{"formula": "orthorhombic Sc2Ni5RhB4", "sg": "Cmmm", "xc": "optB88-vdW", "remark": "doubtful: the cell and its end members may not have kept one structure", "ΔH_mix relative to ScRh3B2 (P6/mmm) and ScNi3B2 (P6/mmm) [meV/atom]": -5.753}